First-principles data

| Formula | System | Functional | ⟨Au–N⟩ [Å] | Mean bridged Au-Au distance [Å] | Shortest C···H contact between neighbouring molecules [Å] | Smallest intermolecular H–H separation [Å] | Shortest N···H contact between neighbouring molecules [Å] | Shortest Au···C contact between neighbouring molecules [Å] |
|---|---|---|---|---|---|---|---|---|
| solid Au2(C10H17N2)2 (C10H17N2 has SMILES CC1(C)CC2CC(C)(C)[N-]C2=N1) | molecular crystal, space group Pbca, 4 formula units per primitive cell | rev-vdW-DF2 | 2.024 | 2.875 | 2.78 | 2.24 | 2.74 | 3.79 |